Relaxed structures from a DFT study of Ru substituting for Ti at the coherent interface of C54 TiSi2(001) with O-terminated α-quartz SiO2(0001)

They can include metastable forms and reference structures, such as a clean host or a free molecule. Learned potentials proposed many of the starting structures, and made any amorphous part.

A slab (O36RuSi53Ti18, net moment 1.1 μB), relaxed in r2SCAN with the first 18 atoms held:
108
Lattice="7.1153 4.1324 0 -7.1577 4.1324 0 0 0 37.04" pbc="T T F"
Si -4.676 4.954 15.169
Si 0.068 4.98 15.175
Si 4.831 4.99 15.181
O -5.15 3.595 15.866
O -0.385 3.609 15.864
O 4.371 3.619 15.863
O 2.377 1.972 16.343
O -2.396 1.996 16.363
O -0.05 6.122 16.351
Ti -0.74 3.095 17.642
Ti 4.021 3.1 17.641
Ti 1.616 7.224 17.646
Si -3.191 1.908 17.869
Si 1.578 1.91 17.852
Si -0.834 6.043 17.862
Si -0.539 0.388 18.054
Si -2.941 4.523 18.057
Si 1.821 4.516 18.051
O -0.46 1.626 6.486
O -2.865 5.768 6.492
O 1.909 5.77 6.487
O -0.682 2.888 7.47
O 4.079 2.896 7.477
O 1.685 7.029 7.473
Si -0.056 1.503 8.046
Si 2.308 5.642 8.048
Si -2.457 5.641 8.05
O 1.452 1.464 8.558
O -0.948 5.593 8.557
O 3.813 5.599 8.565
O -0.906 0.632 9.107
O -3.309 4.774 9.113
O 1.452 4.772 9.105
Si -4.787 4.984 9.726
Si -0.024 4.98 9.721
Si 4.735 4.978 9.726
O -5.323 3.572 10.293
O -0.554 3.564 10.285
O 4.196 3.567 10.294
O -2.348 1.847 10.999
O 2.394 1.857 10.996
O 0 5.982 10.993
Si -1.418 3.038 11.552
Si 3.327 3.042 11.558
Si 0.926 7.173 11.555
O 0.026 0.053 12.187
O -2.357 4.189 12.174
O 2.396 4.193 12.189
O -0.422 2.546 12.727
O 4.318 2.539 12.733
O 1.922 6.679 12.729
Si 0.103 1.162 13.361
Si -2.299 5.29 13.355
Si 2.457 5.301 13.365
O 1.61 1.321 13.903
O -0.797 5.472 13.904
O 3.959 5.484 13.914
O -3.164 4.827 14.639
O 1.584 4.859 14.649
O -0.771 0.734 14.651
Ti -4.343 5.245 20.009
Ti 0.414 5.242 20.001
Ti 5.173 5.244 20.007
Si -4.338 2.505 20.062
Si 0.426 2.506 20.054
Si -1.961 3.818 20.087
Si 2.795 3.819 20.09
Si -1.979 6.643 20.059
Si 0.397 7.949 20.084
Ti 0.441 1.105 22.199
Si -1.914 2.486 22.199
Si 2.849 2.491 22.209
Si -4.37 3.847 22.183
Si 0.391 3.849 22.171
Si 5.14 3.856 22.178
Ti -1.97 5.243 22.203
Ti 2.792 5.243 22.211
Si 0.447 6.617 22.193
Si -0.793 1.746 24.312
Ti -3.139 3.188 24.329
Ti 1.602 3.162 24.324
Si -5.492 4.562 24.335
Si -0.727 4.579 24.302
Si 4.022 4.571 24.337
Si 1.561 5.928 24.349
Ti -0.786 7.306 24.311
Si -3.198 5.908 24.353
Ti -0.815 3.177 26.382
Si 1.724 4.558 26.448
Si 1.648 1.785 26.484
Ti -5.498 3.19 26.519
Ti 4.004 3.173 26.482
Si 6.427 4.526 26.458
Si -3.107 4.567 26.54
Si -0.873 5.921 26.453
Si 3.915 5.934 26.46
Si 0.362 2.482 28.418
Ru 0.471 5.198 28.35
Ti -1.925 1.16 28.53
Si 2.827 3.908 28.645
Si -1.799 4.087 28.639
Si -1.849 6.633 28.649
Ti -4.376 5.211 28.713
Si 2.716 6.445 28.696
Si 0.361 7.875 28.81
Si 1.204 3.545 30.33
Si -2.825 2.911 30.384
Ti -0.302 1.456 30.543

A slab (O36RuSi53Ti18), relaxed in r2SCAN with the first 18 atoms held:
108
Lattice="7.1153 4.1324 0 -7.1577 4.1324 0 0 0 37.04" pbc="T T F"
Si -4.676 4.954 15.169
Si 0.068 4.98 15.175
Si 4.831 4.99 15.181
O -5.15 3.595 15.866
O -0.385 3.609 15.864
O 4.371 3.619 15.863
O 2.377 1.972 16.343
O -2.396 1.996 16.363
O -0.05 6.122 16.351
Ti -0.74 3.095 17.642
Ti 4.021 3.1 17.641
Ti 1.616 7.224 17.646
Si -3.191 1.908 17.869
Si 1.578 1.91 17.852
Si -0.834 6.043 17.862
Si -0.539 0.388 18.054
Si -2.941 4.523 18.057
Si 1.821 4.516 18.051
O -0.459 1.626 6.486
O -2.864 5.768 6.491
O 1.909 5.769 6.487
O -0.681 2.888 7.469
O 4.079 2.896 7.476
O 1.687 7.029 7.472
Si -0.055 1.504 8.046
Si -2.457 5.641 8.05
Si 2.308 5.642 8.047
O 1.453 1.466 8.558
O -0.947 5.593 8.556
O 3.814 5.597 8.563
O -0.905 0.633 9.107
O -3.309 4.774 9.113
O 1.453 4.772 9.105
Si -4.786 4.985 9.725
Si -0.024 4.981 9.72
Si 4.736 4.978 9.726
O -5.323 3.573 10.292
O -0.554 3.565 10.285
O 4.199 3.566 10.294
O -2.348 1.848 10.998
O 2.395 1.857 10.996
O 0 5.983 10.993
Si -1.418 3.039 11.551
Si 3.329 3.042 11.558
Si 0.926 7.174 11.555
O 0.027 0.054 12.186
O -2.357 4.189 12.173
O 2.397 4.194 12.188
O -0.422 2.546 12.727
O 4.317 2.539 12.734
O 1.922 6.68 12.729
Si 0.103 1.162 13.361
Si -2.299 5.29 13.355
Si 2.457 5.301 13.365
O 1.61 1.32 13.903
O -0.797 5.472 13.904
O 3.959 5.485 13.915
O -3.164 4.827 14.639
O 1.584 4.858 14.649
O -0.771 0.734 14.65
Ti -4.346 5.244 19.999
Ti 0.413 5.242 20.003
Ti 5.174 5.244 20.008
Si -4.341 2.508 20.058
Si 0.427 2.504 20.055
Si -1.964 3.816 20.089
Si 2.799 3.818 20.083
Si -1.979 6.641 20.064
Si 0.394 7.952 20.09
Ti 0.427 1.116 22.209
Si -1.909 2.488 22.203
Si 2.841 2.486 22.184
Si 0.378 3.848 22.178
Si -4.372 3.853 22.166
Si 5.147 3.851 22.182
Ti -1.961 5.233 22.211
Ti 2.791 5.24 22.197
Si 0.438 6.618 22.199
Ti -3.156 3.175 24.308
Ti 1.613 3.166 24.308
Si -5.505 4.565 24.306
Si 4.026 4.594 24.317
Si -3.19 5.911 24.311
Si 1.552 5.88 24.32
Ti -0.792 7.302 24.327
Si -0.798 1.792 24.375
Si -0.738 4.551 24.371
Si 1.652 1.785 26.432
Ti 4.015 3.187 26.419
Si -3.182 4.558 26.432
Ti 1.569 7.29 26.416
Si 1.633 4.52 26.465
Si 6.411 4.536 26.502
Si -0.828 5.938 26.501
Si 3.951 5.954 26.465
Ti -0.766 3.172 26.576
Si 0.454 1.885 28.521
Si 2.872 3.929 28.548
Si -1.986 4.456 28.524
Si 2.709 6.544 28.546
Ti -2.009 1.165 28.631
Ti 0.476 5.176 28.631
Ti -4.346 5.234 28.663
Si -1.938 6.833 28.656
Si 0.369 7.773 28.656
Ru -0.768 3.167 29.953
Si 1.622 3.019 30.274
Si -3.157 3.322 30.274
